We ran ωB97M-V//ωB97X-D3(BJ) on the B(NH₃) + F⁻ channel of DEA to gaseous BF(NH₃) (remark: not checked against measurements) and found that its 0 K thermochemical limit for the reaction is 4.05 eV.
When the gas-phase dissociative ionization e⁻ + TaCl5(NHMe2) → TaCl5 + HNMe2⁺ + 2 e⁻ is calculated with r2SCAN-D4//ωB97X-D3(BJ) (remark: not checked against measurements), the 0 K thermochemical limit for the reaction is 9.21 eV.
We ran CCSD(T)//ωB97X-D3(BJ) on the gas-phase dissociative ionization e⁻ + Mo(OMe)3 → Mo(OMe)2 + OCH3⁺ (rearranged) + 2 e⁻ (remark: not checked against measurements; a ground state's spin is unsure) and found that its 0 K thermochemical limit for the reaction is 11.12 eV.
When the SiCl₃⁻ + SiCl₃O fragmentation channel in DEA to gaseous (SiCl₃)₂O (parent molecule: hexachlorodisiloxane) is calculated with r2SCAN-D4//ωB97X-D3(BJ) (remark: not checked against measurements), the 0 K thermochemical limit for the reaction is 2.86 eV.
When the gas-phase dissociative ionization e⁻ + nPrNH2 → nPr + NH2⁺ + 2 e⁻ (parent molecule: propylamine) is calculated with CCSD(T)//ωB97X-D3(BJ), the 0 K thermochemical limit for the reaction is 14.71 eV.
We ran B2GP-PLYP-D3(BJ)//ωB97X-D3(BJ) on the gas-phase dissociative ionization e⁻ + HNEt2 → NEt2⁺ (rearranged) + H + 2 e⁻ (parent molecule: diethylamine) (remark: this method's mean absolute error is over its lab check's limit) and found that its 0 K thermochemical limit for the reaction is 8.94 eV.
When the gas-phase dissociative electron attachment e⁻ + Ga(allyl)Me → Ga(allyl)⁻ (rearranged) + CH3 is calculated with PBE0-D3(BJ)//ωB97X-D3(BJ) (remark: not checked against measurements), the 0 K thermochemical limit for the reaction is 1.12 eV.
We ran ωB97M-V//ωB97X-D3(BJ) on the gas-phase dissociative ionization e⁻ + TiMeCl2 → TiMeCl⁺ + Cl + 2 e⁻ (remark: not checked against measurements) and found that its 0 K thermochemical limit for the reaction is 12.08 eV.
When the gas-phase dissociative electron attachment e⁻ + Hf(MeCp)2(OMe) → Hf(MeCp)2 + OCH3⁻ is calculated with r2SCAN-D4//ωB97X-D3(BJ) (remark: not checked against measurements; a ground state's spin is unsure), the 0 K thermochemical limit for the reaction is 3.54 eV.
When the gas-phase dissociative electron attachment e⁻ + RuF(CO)4 → Ru(CO)4 + F⁻ is calculated with ωB97M-V//ωB97X-D3(BJ) (remark: not checked against measurements), the 0 K thermochemical limit for the reaction is 0.25 eV.
When the gas-phase ion-pair formation e⁻ + NHiPr → MeCH=NH⁺ + CH3⁻ + e⁻ (parent molecule: isopropylaminyl radical) is calculated with r2SCAN-D4//ωB97X-D3(BJ) (remark: not checked against measurements), the 0 K thermochemical limit for the reaction is 9.99 eV.
When the dipolar dissociation (DD) channel e⁻ + ZrCl(OH)₃ → [OH]⁻ + [ZrCl(OH)₂]⁺ + e⁻ (gas phase) is calculated with ωB97M-V//ωB97X-D3(BJ) (remark: not checked against measurements), the 0 K thermochemical limit for the reaction is 10.55 eV.